DFT results

## Rb₃Na₂SiP₃ (P2₁/c)
LAK results
atomic volume: 27.4 Å³/atom

## BaNi₂TiO₆ (P1̄)
r2SCAN+U results
atomic volume: 11.3 Å³/atom

## SrFe₅P₃ (Cmcm)
r2SCAN results
atomic volume: 14.5 Å³/atom

## Nb₃As₄ (C2/m)
r2SCAN+rVV10 results
atomic volume: 17.7 Å³/atom

## Sr₂Ga₂O₅ (Pbca)
r2SCANh results
atomic volume: 14.2 Å³/atom

## LaZnO₂ (P4/mmm)
r2SCAN results
atomic volume: 13.9 Å³/atom

## CsRb₃CaCr₃Br₆Cl₆ (P1)
r2SCAN+rVV10 results
atomic volume: 28.9 Å³/atom

## Ti₃B (Pnma)
r2SCAN results
atomic volume: 14.1 Å³/atom

## PdSiSe3 (Cmmm)
r2SCAN+rVV10 results
atomic volume: 23.5 Å³/atom

## V₂SnC MAX phase (P6₃/mmc)
PBEsol results
atomic volume: 13.2 Å³/atom

## GaV₃O₆ (Ia3̄)
r2SCAN+U results
atomic volume: 10.3 Å³/atom

## TiMoSi₂ (Cm)
r2SCAN results
atomic volume: 14.2 Å³/atom

## Cu₆B₁₂O₂₅ (C2)
r2SCANh results
atomic volume: 8.6 Å³/atom

## Pd5Te2 (C2/m)
r2SCAN results
atomic volume: 17.5 Å³/atom

## NiPtS₂ (C2/m)
r2SCAN+rVV10 results
atomic volume: 15.9 Å³/atom

## NbAsO₃ (P2₁)
r2SCAN+rVV10 results
atomic volume: 14.4 Å³/atom

## KScIn2F6 (Fm-3m)
r2SCAN results
atomic volume: 18.3 Å³/atom

## YNiNbO₅ (P1̄)
r2SCAN+U results
atomic volume: 11.7 Å³/atom

## NiIn₃O₆ (R3)
r2SCAN+U results
atomic volume: 11.8 Å³/atom

## Cu₃Ga₃Al₂P₂Se₆ (I4̄3m)
r2SCAN+rVV10 results
atomic volume: 21.1 Å³/atom

## CaCl2F8 (P4/mcc)
r2SCAN results
atomic volume: 15.7 Å³/atom

## GdBi₃O₆ (P1̄)
r2SCAN+rVV10 results
atomic volume: 17.1 Å³/atom

## FeRh3O6 (R3)
r2SCAN results
atomic volume: 10.5 Å³/atom

## Ni₂Al₂O₅ (Pmma)
r2SCAN+U+rVV10 results
atomic volume: 9.3 Å³/atom

## Ag₃NiNbO₅ (P4mm)
r2SCAN+U results
atomic volume: 13.9 Å³/atom

## Os₂Si (C2/m)
r2SCAN results
atomic volume: 13.3 Å³/atom

## Cr2NiIn (Cmm2)
r2SCAN results
atomic volume: 15.2 Å³/atom

## YMoSe3 (P-1)
r2SCAN+rVV10 results
atomic volume: 23.7 Å³/atom

## BaHfSe₃ (Pnma)
r2SCANh results
atomic volume: 27.6 Å³/atom

## ScNbMo₂ (Fm3̄m)
r2SCAN results
atomic volume: 17.2 Å³/atom

## NbCrCo₂ (Cmcm)
r2SCAN results
atomic volume: 13.2 Å³/atom

## YZn₄Ge₂ (P3̄m1)
r2SCAN results
atomic volume: 19.4 Å³/atom